Crystal; Symmetry; Functional; Result
C22H18N2O2S4; P21/c; PBEsol+D3(BJ); calculated smallest direct gap 1.332 eV
CsRbBr2I4; No. 166; GGA-PBEsol; volume 42.0 Å³ per atom
In3GaN4; No. 166; HSE; calculated band gap 1.43 eV
Ga3BiTe2; No. 139; MACE-MPA-0 (machine-learned potential); formation energy -0.15 eV per atom